Computed values

| Crystal | Case | Theory | Remark | Result |
|---|---|---|---|---|
| SiGe (F-43m) with C on 0.926% of the Si sites (2.2×10²⁰ cm⁻³) | ordered alloy, periodic array of neutral dopants, at the undoped r2SCAN lattice, no spin-orbit coupling | LAK on r²SCAN geometries | not checked against measurements | host-core-aligned shift of the valence band maximum (VBM) with doping -0.002 eV; fraction of spectral weight preserved at the valence band edge 99 %; fraction of the valence band edge state on carbon 0.4 %; CBM shift upon doping, with host-core alignment 0.001 eV; remaining spectral weight at the bottom of the conduction band 99 %; C contribution to the conduction band minimum 0.5 % |
| 4H-SiC:As (P63mc, [As] = 1.0×10²¹ cm⁻³, 2.08% of Si sites) | neutral impurity under periodic boundary conditions, cubic-like (k) site surrounded by 4 C, site-symmetry group 3m, cell held at the undoped r2SCAN lattice, without spin-orbit coupling | r2SCAN | not checked against measurements; another form is close in energy, and other methods may prefer it | host-core-aligned shift of the valence band maximum (VBM) with doping -0.033 eV; fraction of spectral weight preserved at the valence band edge 99 %; fraction of the valence band edge state on arsenic 0.3 %; CBM shift upon doping, with host-core alignment -0.057 eV; remaining spectral weight at the bottom of the conduction band 99 %; As contribution to the conduction band minimum 4.0 % |